Computed values

corundum V$_{2}$O$_{3}$ (space group R$\bar{3}$c, No. 167) (+2% biaxial strain parallel to (11$\bar{2}$0), zero out-of-plane strain) was studied in mBEEF, where its density of electronic states g(E) within roughly 0.2 eV on either side of the Fermi level equals 0.547 states/eV per atom, its spin polarisation in the vicinity of the Fermi level equals 100 % and its maximum local spin moment equals 1.966 μ_B. Experiment gives unstrained V2O3 (R-3c) an ordered moment of 1.2 μB (for V).
Within SevenNet-0 (machine-learned potential), Ca$_{2}$Zn$_{3}$SSe$_{4}$ (space group R3m, No. 160) is found to have a C44 of 9.16 GPa, a Poisson's ratio (Voigt–Reuss–Hill average) of 0.358, a longitudinal wave velocity of the polycrystalline aggregate of 4.091 km/s, an isotropic aggregate V$_{S}$ of 1.926 km/s and an elastic Debye temperature θ$_{D}$ of 214.2 K.
B$_{2}$NP (space group P3m1, No. 156) was studied in WC, where its lowest zone-centre optic mode frequency (negative when imaginary) equals 265.4 cm-1.
Al5P2AsBi2 (space group C2) was studied in HSE (remark: doubtful), where its m$_{e}$* equals 0.30 m0.
Within vdW-DF2, TiNiGe (space group Pnma, No. 62) is found to have a cell volume per atom of 15 Å^3/atom.
orthorhombic BaSi$_{2}$ was studied in r²SCAN, where its lowest zone-centre optic mode frequency (negative when imaginary) equals 54.33 cm-1.
Within r²SCAN, Y3As2Se (space group C2/m) is found to have a lattice parameter along the a axis of 7.095 angstrom, a unit cell dimension b of 12.34 angstrom, a c lattice constant of 4.102 angstrom, a crystal density of 5.616 g/cm^3, an avg. NN distance r$_{NN}$ of 2.872 angstrom and an average distance from As to its 6 nearest neighbors of 2.883 angstrom.
BaSr$_{2}$Sb$_{2}$ (space group P$\bar{3}$m1, No. 164) was studied in GGA-PBEsol, where its m$_{e}$* equals 0.39 m0.
ZrRhPdAu (space group Pmmm) (+1.6% uniaxial strain along [010], other dimensions held) was studied in LDA, where its density of electronic states g(E) within roughly 0.2 eV on either side of the Fermi level equals 0.224 states/eV per atom and its mean magnitude of the group velocity on the Fermi surface equals 3.354 10⁵ m/s.
InGa$_{5}$P$_{6}$ (space group Pmm2, No. 25) was studied in rev-vdW-DF2 (remark: doubtful: it includes the strain energy of another functional's geometry), where its formation enthalpy equals -0.4 eV per atom.
Ag2Rh3Zn (space group P4/mmm) (on the lattice of Ag2Cu3Zn) was studied in PET-OMat-S (machine-learned potential) (remark: without LO-TO splitting), where its maximum zone-center phonon frequency (no LO-TO splitting) equals 263 cm-1.
Within GGA-PBEsol, CuInSiO$_{4}$ (space group Imma, No. 74) (remark: doubtful: the gap is so narrow that the bands may be inverted) is found to have a harmonic average of the effective mass of holes over crystal directions of 1.077 m0.
Within r²SCAN, WAlS$_{3}$O (space group P$\bar{1}$, No. 2) is found to have a bulk elastic modulus of 60 GPa.
Ti$_{2}$RhPtGe$_{2}$ (space group P$\bar{6}$m2, No. 187) was studied in PET-OMat-S (machine-learned potential), where its C44 equals 28.20 GPa, its Poisson's ratio (Voigt–Reuss–Hill average) equals 0.367, its longitudinal wave velocity of the polycrystalline aggregate equals 4.796 km/s, its isotropic aggregate V$_{S}$ equals 2.196 km/s and its elastic Debye temperature θ$_{D}$ equals 297.1 K.
Nb$_{2}$CSe$_{2}$ (space group R$\bar{3}$m, No. 166) was studied in r2SCAN+D3(BJ), where its lowest zone-centre optic mode frequency (negative when imaginary) equals 110.1 cm-1.
Within r²SCAN, ordered Hf$_{1.5}$Zr$_{0.5}$N (space group Amm2, No. 38) is found to have a density of electronic states g(E) within roughly 0.2 eV on either side of the Fermi level of 0.390 states/eV per atom.